Calculated properties

Crystal; Space group; Method; Remark; Total magnetic moment per atom [μ_B/atom]
CdInGa3; I4mm; DFT-r2SCAN; -; 0.00
CaZn5; No. 191; DFT-r2SCAN; -; 0.00
Li2MgSn; No. 216; DFT-r2SCAN; -; 0.00
YMg3Au4; No. 229; DFT-PBE; -; 0.00
Dy3CuSnSe7; No. 173; DFT-r2SCAN; 4f moments left out; 0.00
MgThTe3; No. 63; r2SCAN+rVV10; -; 0.00
KInTe2; No. 119; r2SCAN+rVV10; -; 0.00
ThRu2Al; Fm-3m; DFT-r2SCAN; -; 0.00
Hg2Ta2O7; No. 15; DFT-r2SCAN; -; 0.00
SrScHO2; No. 127; DFT-r2SCAN; -; 0.00
TaI3F6; C2; r2SCAN+D4; -; 0.00
CdCo2O4 spinel; -; r2SCAN+U; -; 0.00
Ca2N; No. 166; DFT-PBEsol; -; 0.00
RbH2I2Br; No. 44; r2SCAN+rVV10; -; 0.00
Br4Cl3F; Amm2; r2SCAN+rVV10; -; 0.00
Li8SiO6; Cm; DFT-HSE06; -; 0.00
TaSbO4; Pna21; DFT-r2SCAN; -; 0.00
KLaPdO3; No. 12; DFT-r2SCAN; -; 0.00
DyCuW2O8; No. 2; DFT-r2SCAN; 4f moments left out; 0.00
Rb2Ti2O5; No. 12; DFT-r2SCAN; -; 0.00
RhSe3; No. 12; r2SCAN+D4; -; 0.00
MoO3; No. 4; r2SCAN+D4; -; 0.00
K2NiF4-type CaNdAlO4; No. 107; DFT-r2SCAN; 4f moments left out; 0.00
CuHfTaS5; No. 36; r2SCAN+rVV10; -; 0.00
PdPtBi4; P4/mmm; r2SCAN+rVV10; -; 0.00
TiN; P63/mmc; DFT-PBEsol; -; 0.00
NaZnNb3O9; No. 9; DFT-r2SCAN; -; 0.00
MgRhBi; No. 216; DFT-r2SCAN; -; 0.00
RaSrHf2O6; Cmcm; DFT-r2SCAN; -; 0.00
Fe3GaH; No. 221; DFT-PBE; -; 1.25
SbTeI; No. 12; vdW-DF3-opt2; -; 0.00
AgCuI2; F-43m; r2SCAN+D4; -; 0.00